Q: What does r²SCAN give for Sc2TeN [P4/mmm]?
A: The electronic density of states near the Fermi level (within about 0.2 eV) is 0.354 states/eV per atom, the mean carrier speed at the Fermi energy is 6.168 10⁵ m/s, the Hill shear modulus is 63.61 GPa, the isotropic Young's modulus in the Voigt–Reuss–Hill (VRH) scheme is 157.0 GPa, the single-crystal elastic constant C11 is 191.5 GPa and the single-crystal elastic constant C12 is 67.99 GPa.

Task: estimate the GGA-PBEsol result for strontium fluorosilicate [R-3] (remark: doubtful).
Answer: hole effective mass (harmonic mean over directions) 7.413 mₑ

Task: estimate the GGA-PBEsol result for VMnAl2 [P4/mmm] (+1.5% biaxial strain in the (001) plane).
Answer: calculated band gap 0.0 eV

Task: estimate the r²SCAN result for C6H5FN2S2 [P21/c].
Answer: calculated minimum vertical band gap 2.931 eV